* trigonal ZrNbCN (P3m1, trigonal): HSE06 elastic constant C33 614.7 GPa, elastic constant C44 139.9 GPa, Poisson's ratio (Hill average) 0.244